Computed values

Task: estimate the HSE result for the LaPd$_{2}$Zr (110) surface [P4/mmm, tetragonal] (4.7 Å slab) (remark: doubtful: it includes the strain energy of another functional's geometry).
Answer: surface energy 0.96 J/m²